{"formula": "MoNbSeTe3", "sg": "P-6m2, no. 187", "case": "-2.25% uniaxial strain along [1-100]", "xc": "r²SCAN+rVV10", "average lateral strain [%]": 0.641}
{"formula": "scheelite NbYO4", "case": "-1% biaxial strain in the (001) plane", "xc": "DFT-PBEsol", "calculated min. direct gap [eV]": 4.062, "expt.": "unstrained NbYO4 (C2/c): band gap = 4.1 eV"}
{"formula": "HfTiGe2O8", "sg": "Imm2", "case": "+0.75% biaxial strain in the (001) plane", "xc": "DFT-PBEsol", "calculated energy band gap [eV]": 1.54}
{"formula": "Sn5Mg2S5Se2", "sg": "R3m, no. 160", "case": "-1.6% biaxial strain in the (10-10) plane", "xc": "MACE-MPA-0 (machine-learned potential)", "mean atomic volume [Å³ per atom]": 23.6}